DFT results

r2SCAN meta-GGA run on Na2TaWO6 in R-3 finished: formation energy = -2.57 eV/atom
r2SCAN's bands fitted to HSE06's (with spin-orbit coupling) run on pyrite-type MgTe2 in Pa-3, temperature: 600, bands: hse06, doping: 21 finished: bandgap of the input band structure (HSE06 with spin-orbit coupling, negative if the bands overlap) = 1.81 eV
r2SCAN meta-GGA run on Na2LiBe2F7 in P-421m, (111) surface finished: surface energy γ = 0.48 J/m2
r2SCAN meta-GGA run on Mg2SnGeSb4 in I-4, (105) surface (remark: perhaps lowered by a distortion) finished: surface energy γ = 0.59 J/m2